HgZr2O5 (space group Cmcm) was studied in HSE, where its net magnetic moment μ equals 0.0 μ_B/atom. The (411) facet of Y4Sb3 (space group I-43d) was studied in r²SCAN+rVV10, where its specific surface energy equals 1.1 J m-2. Within r²SCANh, YMoO3 (space group Pnma) is found to have a calculated energy gap of 2.5 eV. Within HSE06+D3, SiTeS (space group Ima2) is found to have a calculated energy gap of 1.6 eV. Within r²SCAN+rVV10, Sb3AsTe6 (space group P21/m) is found to have an E_f of -0.1 eV per atom. MnFe4B2P (space group I4/mcm) was studied in r²SCAN, where its bulk modulus equals 191 GPa. Within Boltzmann equation in r²SCAN, ordered Sr0.5Ca0.5O2 (space group C2) is found to have a relative coherence contribution to the lattice thermal conductivity at room temperature (BTE, r2SCAN) of 3.65 %, a ratio of κL in the most conductive direction to that in the least conductive at room temperature (Boltzmann transport, r²SCAN) of 1.22, a r2SCAN BTE phonon thermal conductivity κph in the direction of poorest heat conduction at room temperature of 4.94 W/m-K, a ⟨Γ/ω⟩ (phonon BTE, r2SCAN, 300 K) of 2.04 % and a κl,avg (300 K, phonon BTE, r2SCAN) of 5.50 W/m-K. The (0001) facet of ThMn6Ga2Sn4 (space group P6/mmm) was studied in r²SCAN, where its work function equals 4.7 eV. Ag2GaAlSe4 (space group I-4) was studied in r²SCAN, where its V/N equals 25 Å3/atom. orthorhombic Ag3Sn was studied in r²SCAN, where its unscreened plasma frequency ωp from the r²SCAN functional equals 6.59 eV, its r2SCAN resistivity of a square wire of width 8 nm at room temperature equals 20.3 μΩ-cm, its phonon contribution to the resistivity at 77 K (Ziman formula, r2SCAN meta-GGA) equals 2.06 μΩ-cm, its Drude mean free time of electrons at room temperature from the r2SCAN functional equals 11.7 fs, its phonon-limited (1/ρ)(dρ/dT) at room temperature from r2SCAN equals 0.343 % per K and its resistivity anisotropy ρ_max/ρ_min (r2SCAN) equals 1.42. Ag2S (space group Cmcm) was studied in r²SCAN+rVV10, harmonic, where its square root of the one-axis MSD of silver atoms at 298 K from vdW-corrected r²SCAN equals 0.2026 Å. Within r²SCAN, SrAs2O6 (space group P-31m) is found to have a V/N of 12 Å3/atom. Within r²SCAN, CaGe6N8 (space group Imm2) is found to have an electronic dielectric permittivity εel (r2SCAN meta-GGA) of 4.94. Within r²SCAN, K2CdSnO4 (space group C2) is found to have a hydrostatic piezoelectric charge coefficient of 60.2 pC/N, a minimum principal piezoelectric strain coefficient for a field along the polar axis of -88.1 pC/N, a maximum shear piezoelectric coefficient of 209.2 pC/N and a maximum thickness-shear mode (TSM) coupling k² of 43.7 %. Zr4CN (space group Imma) was studied in r²SCAN (remark: the magnetic order is undecided), where its net magnetic moment μ equals 0.1 μ_B/atom. Within r²SCAN+rVV10, In6WO12 (space group R-3) is found to have a max. AOFM for longitudinal acoustic waves of 1.15 10⁻¹⁵ s³/kg, a highest value of the Brillouin figure n⁷p²/(ρv) of 71.7 10⁻⁹ m² s/kg, an orientation-averaged dn/dp of -2.47 10⁻³ per GPa and a largest stress-optical coefficient of 5.94 per TPa. Cs3Cu3P2 (space group R-3m) was studied in r²SCAN, where its rigidity modulus equals 8 GPa and its modulus of elasticity equals 22 GPa. CdZnS2 (space group Pmn21) was studied in r²SCAN+rVV10, where its rigidity modulus equals 24 GPa and its modulus of elasticity equals 64 GPa. Within r²SCAN+rVV10, GaGeI (space group Cmcm) is found to have a r2SCAN-BTE phonon thermal conductivity at room temperature, maximised over all directions of 10.07 W/m-K. Ti3Co4Zn (space group R-3m) was studied in r²SCAN, where its density ρ equals 7.28 g/cm^3, its energy above the lowest-energy combination of other phases equals -14 meV/atom, its cohesive energy Ec equals 4.67 eV per atom and its N(EF) equals 0.33 per eV per atom. Cu2MgSiTeSe3 (space group Cm) was studied in HSE, where its calculated Eg^dir equals 1.78 eV. CuIn5S8 thiospinel was studied in r²SCAN, where its bulk modulus equals 76 GPa. CaGaSn (space group P63/mmc) was studied in the Boltzmann equation for a metal (r²SCAN, scaled by Ziman's formula, with PBEsol's spin-orbit correction), where its electrical resistivity due to phonon scattering at 77 K in the Ziman approximation, using r2SCAN with any correction for spin-orbit interaction equals 8.47 μΩ-cm. Y3Mg2CrS8 (space group R-3m) was studied in r²SCAN, where its rigidity modulus equals 27 GPa and its modulus of elasticity equals 72 GPa.